Calculated properties

Within GFN1-xTB (tight binding), GeSi2N4 (Pm) (-3% uniaxial strain along [001]) is found to have a m_e* of 0.79 mₑ.
YGaN2 (P3m1) was studied in PBE, where its m_e* equals 0.13 mₑ.
Pb3ZrHf2O9 (Pm) was studied in LDA, where its m_e* equals 0.31 mₑ.
Within PBE, Be3CdO4 (I-42m) is found to have a m_e* of 0.37 mₑ.
Y3GaO6 (Cmc21) was studied in GLLB-SC, where its m_e* equals 0.54 mₑ.
Li2CuTeS3I (Cm) (+1% biaxial strain in the (010) plane) was studied in PBE, where its m_e* equals 0.40 mₑ.
Within r2SCAN, ordered InP0.2As0.8 (R3m) (remark: doubtful: the gap is so narrow that the bands may be inverted) is found to have a m_e* of 0.02 mₑ.
Sn2Pt2S7Se (P3m1) (-2.25% biaxial strain in the (0001) plane) was studied in PBE+D3(BJ), where its m_e* equals 0.41 mₑ.